## platinous sulfide (PtS) in P4₂/m, no. 84
LAK results
calculated smallest direct gap: 0.620 eV
measured: PtS (P42/mmc): optical gap = 0.8 eV (298 K)